PBE+D3(BJ) predicts that SnSSe [P6_3mc] (+0.75% biaxial strain in the (0001) plane) has a softest optical mode frequency at q = 0 (negative if unstable) of 24.31 cm⁻¹.

PET-MAD-S 1.6 (machine-learned potential) predicts that TaWSi4 [Cmmm] (-0.75% uniaxial strain along [001]) has a softest optical mode frequency at q = 0 (negative if unstable) of 164.6 cm⁻¹.